EAM (force field) run on Pt2NiAg2Cu7 [Pmmm] finished: lowest zone-center optical phonon frequency (negative if imaginary) = 56.51 cm⁻¹